First-principles data

Formula, Symmetry, Method, Result
Y4Ge5Si2, "P2/m, no. 10", DFT-r2SCAN, number of 3p electrons per silicon atom in filled states 2.9; barycentre of the filled part of the Si 3p band referenced to the Fermi energy -4.12 eV
lithium strontium orthosilicate (Li2SrSiO4), "P3121, no. 152", DFT-r2SCAN, "number of 3p electrons per silicon atom in filled states 0.9; silicon 3p band centre (filled states only, valence band top at zero) -3.23 eV; number of 2p electrons per oxygen atom in filled states 5.3; oxygen 2p band centre (filled states only, valence band top at zero) -1.66 eV"